Computed values

Within rev-vdW-DF2, the reaction Ni(C2H5)Cl* + H* → NiCl* + C2H6* on Ni(111) (remark: this method puts whole depositions too far uphill) is found to have a reaction energy (each species adsorbed separately) of 0.27 eV.
the gas-phase reaction Ni(PF3)4 → Ni(PF3)3 + PF3 was studied in r²SCAN-D4//PBE0-D3(BJ) (remark: this method missed its lab check), where its bond dissociation enthalpy at 298 K equals 174.3 kJ/mol.
the aqueous-phase hydrolysis of the Ga-Sb linkage by water in the Ga(OH)2(H2O)-SbH2 cluster representing GaSb (neat H₂O, hydrolytic route, 3 added explicit H₂O) was studied in LC-ωPBE-D3(BJ)/SMD//B3LYP-D4 (remark: this method missed its lab check; the metal has fewer neighbors than in many solids, so may react far more easily than its film; the metal may hold too few waters; ωB97M-V's barriers on metals are below measured ones), where its Gibbs energy barrier at 25 °C (largest rise from the reactants or any minimum reached first) equals 87.5 kJ/mol and its log10 of the Eyring rate per bond in s⁻¹ (25 °C, in pure water) equals -2.5.
gaseous tBu-dad⁺ (doublet, cation of: 1,4-di-tert-butyl-1,4-diazabutadiene) was studied in ωB97X-D3(BJ) (remark: the ion is at best metastable), where its zero-point energy equals 7.812 eV.
Within LAK on r²SCAN geometries, an O atom (of a hydroxyl; neighbours Zn at 1.93 Å (which has 4 O), Zn at 2.01 Å (4 O); H at 0.970 Å; 0.97 Å from the defect) at interstitial H (charge +1; as a hydroxyl; nearest metals Zn at 2.5 Å, Zn at 2.7 Å, Zn at 2.8 Å, Ga at 2.8 Å and Ga at 3.1 Å) in amorphous GaZnO_x (Ga/Zn = 1/2) (remark: such values missed their lab check; a learned potential made the glass; includes a lasting rearrangement of the glass; the sign means little, as η is near 1) is found to have a quadrupole coupling C_Q of ¹⁷O of -6.79 MHz and a field-gradient asymmetry η of 0.90.
adsorbed WCl5 on amorphous InGaZnO4 at an OH coverage of 6.9 groups per nm² (molecular adsorption, coverage 0.86 nm⁻²) was studied in r²SCAN+rVV10 (remark: not checked against measurements; one small patch, and a learned potential made the glass; the surface is metastable, as it has a lower form; a bond of the surface opens), where its adsorption energy (negative if bound) equals -3.32 eV.
Within HSE06 on r²SCAN geometries, an O atom (bonded to 3 In; 3.19 Å from the defect) at an O vacancy holding one H (charge -1; as H on metal; the missing O was bonded to 3 In and 1 Zn; nearest metals In at 1.7 Å, In at 2.0 Å, In at 2.3 Å, In at 3.5 Å and In at 3.9 Å) in amorphous 10:1:1 indium-gallium-zinc oxide (remark: such values missed their lab check; a learned potential made the glass; it may ionize in a larger cell; metals trap two of the electrons, and in HSE06 such forms are almost never as stable as charge +1) is found to have a quadrupole coupling C_Q of ¹⁷O of -3.47 MHz.
Cu on Mg's site in MgO in Fm-3m was studied in HSE06 (remark: this method missed its lab check on levels), where its emission width at 300 K (hole capture at charge -1) equals 0.78 eV.
Within r²SCAN+rVV10//rev-vdW-DF2, the reaction C2* → 2 C* on Si-terminated C49-TiSi2(021) (axes a < c < b) (remark: not checked against measurements) is found to have a reaction energy (each species adsorbed separately) of -0.97 eV.
The reaction AlBr2* + F* → Al vacancy + AlFBr2(g) at a top Al atom (originally bonded to 3 F and 3 O) on surface-fluorinated α-Al2O3(0001), 10.2 F nm⁻² (rebuilt surface structure, A_cell = 1.37 nm²) was studied in r²SCAN+rVV10 (remark: not checked against measurements; the starting site has a lower form; the surface has many rebuilt forms, and lower ones may exist), where its desorption energy of the etch product equals 4.54 eV.
Within r²SCAN+SOC + Boltzmann transport, molybdenum cobalt boride (Mo2CoB2) in Immm, orthorhombic (remark: the same calculation in r2SCAN missed its lab check) is found to have a phonon-limited resistivity at 295 K (along a) of 21.1 μΩ cm, a phonon-limited resistivity at 295 K (along b) of 16.4 μΩ cm, a phonon-limited resistivity at 295 K (along c) of 27.1 μΩ cm and a phonon-limited resistivity at 295 K (averaged over directions) of 20.6 μΩ cm.
Pca2₁ ZrO2 ((111) film, ε_biax = 0%, homogeneous ferroelectric switching with a tetragonal intermediate structure) was studied in HSE06 on r²SCAN+rVV10 geometries, where its computed band gap (at the transition state) equals 5.8 eV.
Within HSE06 on r²SCAN geometries, an O atom (bonded to 3 In and 1 Zn at 2.05 to 2.51 Å) in amorphous In-Ga-Zn oxide (In:Ga:Zn = 1:1:2) (defect-free, quenched sample 1) (remark: such values missed their lab check; a learned potential made the glass) is found to have a quadrupole coupling C_Q of ¹⁷O of 3.55 MHz.
perovskite BaTiO3 ((111) film at +2% biaxial strain, space group Cm, pseudocubic axes a ≤ b ≤ c) was studied in PBEsol (remark: not checked against measurements), where its mean polar displacement of Ti along a equals 0.131 Å, its mean polar displacement of Ti along b equals 0.134 Å and its mean polar displacement of Ti along c equals 0.134 Å.
Within a collision-limit estimate on PBE0-D3(BJ), the gas-phase reaction Rh(thd)(cod) → Rh(thd) + cod (cod: 1,5-cyclooctadiene, thd: 2,2,6,6-tetramethyl-3,5-heptanedionato) (remark: not checked against measurements; the functionals disagree widely; a ground state's spin is unsure) is found to have a log10 of an upper bound on the high-pressure rate constant in s⁻¹ (200 °C) of -20.1, a log10 of an upper bound on the high-pressure rate constant in s⁻¹ (300 °C) of -12.9 and a log10 of an upper bound on the high-pressure rate constant in s⁻¹ (400 °C) of -7.9.
An In atom (bonded to 5 O; 3.72 Å from the defect) at interstitial H (charge -1; as H on metal; nearest metals Ga at 1.7 Å, In at 2.0 Å, Ga at 2.7 Å, In at 3.3 Å and In at 3.3 Å) in amorphous InGaO_x (In/Ga = 1/1) was studied in LAK on r²SCAN geometries (remark: such values missed their lab check, which had only other elements; a learned potential made the glass; usually not the lowest form at this charge), where its quadrupole coupling C_Q of ¹¹⁵In equals 242 MHz.
Interstitial N next to interstitial O in 4H-SiC in P63mc (4H polytype, charge 0, spin 1/2, about Cs symmetry, nucleus: Si with 1 O at 1.81 Å, 1 N at 1.83 Å and 3 C at 1.88 to 1.92 Å, 1.83 Å from the atom with the most spin) was studied in DD-PBE0 on HSE06 geometries (remark: this charge is never the stable one; the isotropic part lacks core polarization), where its isotropic ²⁹Si hyperfine coupling a equals 18.3 MHz and its axial ²⁹Si hyperfine coupling b (A∥ = a + 2b) equals 0.70 MHz.
the RhF2⁻ + OH dissociation channel of gas-phase RhF2(OH)⁻ was studied in ωB97M-V//ωB97X-D3(BJ) (remark: not checked against measurements), where its dissociation energy at 0 K equals 2.55 eV.
Within rev-vdW-DF2, *SiHI → *SiI + *H on t-MoSi2(112) (tetragonal phase, Si-terminated) (remark: the surface itself rearranges) is found to have a Si-H distance in the transition state (breaking bond) of 2.00 Å, a magnitude of the transition state's imaginary frequency (rigid slab) of 423 cm-1, a net Bader charge on the adsorbate in the transition state of -0.32 e and a zero-point correction to the forward barrier of -0.06 eV.
Within r²SCAN+rVV10 on r²SCAN geometries, densified a-SiO2 with one extra Li atom (Fermi level at the middle of the band gap) (remark: not checked against measurements; the glass is a bond-switching model) is found to have a most stable charge state of 1 e.
Within ωB97M-V//ωB97X-D3(BJ), the gas-phase dissociation SnClBr → SnCl + Br (remark: not checked against measurements) is found to have a bond dissociation energy at 0 K of 3.27 eV.
Within r²SCAN+rVV10, the band of the symmetric N-C stretch of CH3 bonded to N (mixed with the rock of CH3 bonded to N; 3 modes per cell) at the reacting site after the step Ge-H* + Hf(NMe2)4 → Ge-Hf(NMe2)3* + HNMe2 on Ge(100)-(2×1)-H phase with all dimers doubly occupied as H–Ge–Ge–H (in-plane cell area of 1.3 nm²) (remark: the product may have lower forms) is found to have a mean length of the stretching bonds of 1.450 Å, a Cartesian force constant between the bond's two atoms (along the bond) of 20.1 eV/Å² and a share of the named motion in the band of 52 %.
Al(NEt2)3 adsorbed on α-cristobalite SiO2(101) with 4.9 single silanols per nm² (molecular adsorption, coverage 0.61 nm⁻²) was studied in rev-vdW-DF2//r²SCAN+rVV10 (remark: the same calculation in r2SCAN+rVV10 missed its lab check; counts from the monomer, though the vapour can be largely dimers; at best metastable, as a reacted form is lower in r2SCAN+rVV10), where its adsorption energy (negative if bound) equals -1.33 eV.
Ba incorporated on the Si sublattice (BaSi) in alpha-silicon nitride (6c Wyckoff site, 4 N neighbors, mean distance 1.74 Å) was studied in DD-RSH-CAM (remark: a charge may not be stable), where its transition level above valence band (0/-1) equals 3.46 eV, its transition level below conduction band (0/-1) equals 3.79 eV, its transition level above valence band (-1/-2) equals 3.60 eV and its transition level below conduction band (-1/-2) equals 3.65 eV.